Calculated properties

Q: What does r²SCAN-L give for Pb2HgSnTeSe3 in Pm, monoclinic?
A: The density of states within about 0.4 eV of the Fermi level is 0.152 states/eV per atom.